r2SCAN+D3(BJ)-ATM predicts that Ag2CdSnSe4 (space group I-42m) has a computed largest eigenvalue gap in the neighborhood of the Fermi level of 0.208 eV and a computed HOMO-LUMO energy gap ΔEHL of 0.208 eV.
HSE06+D3(BJ) gives Cd substituting for Se (site 1 of 2) in β-SeO2 (space group Pmc21) (1 in 16) a computed largest eigenvalue gap in the neighborhood of the Fermi level of 4.096 eV and a computed HOMO-LUMO energy gap ΔEHL of 4.096 eV.